Calculated properties

PET-MAD-S 1.6 (machine-learned potential) predicts that Hf3C2 (P-3m1) (on the lattice of Sc3C2) (remark: doubtful: it relaxed to a cell whose proportions differ from the given one's by over 8%) has a lowest Γ-point phonon frequency excluding acoustic modes (imaginary reported as negative) of 95.77 cm-1. DFT (PBEsol) gives zinc metatitanate (Pnma, #62) (same cell size and shape as ZnZrO3) (remark: without LO-TO splitting) a maximum zone-center phonon frequency (no LO-TO splitting) of 678 cm-1. DFT-LDA predicts that Y2TiNbGe2 (P-4m2, #115) has a volume per atom of 19.8 Å³/atom. DFT (PBEsol) predicts that IrPt4 (I4/m, #87) has a volume per atom of 14.8 Å³/atom.